First-principles data

| compound | method | remark | bond-breaking enthalpy at 298 K [kJ/mol] |
|---|---|---|---|
| the gas-phase reaction SiCl3(OSiH3) → SiCl2(OSiH3) + Cl | CCSD(T)//PBE0-D3(BJ) | - | 466.1 |
| gas-phase reaction SeCl(NHMe) → SeCl + NHMe | ωB97M(2)//PBE0-D3(BJ) | not checked against measurements | 253.9 |